When V6GeAs (Pm-3) is calculated with r²SCAN, the calculated band-gap energy is 0.00 eV.
When Al3PdSr (I4mm) (shear strain of +3.38% between the [001] and [110] directions) is calculated with r²SCAN (remark: without LO-TO splitting), the highest optical phonon frequency at Γ is 310 cm⁻¹.
We ran HSE06 on BiAu3La3SbPH3 (R3) and found that its atomic volume is 20.2 Å^3/atom.
When PtSr2Se (R-3m) is calculated with PET-MAD-S 1.6+D3(BJ) (machine-learned potential), the bulk modulus is 46 GPa.